First-principles data

compound  symmetry  functional  remark  highest zone-center phonon [cm-1]
AcInSe2  P21/m  DFT (r2SCAN)  without LO-TO splitting  187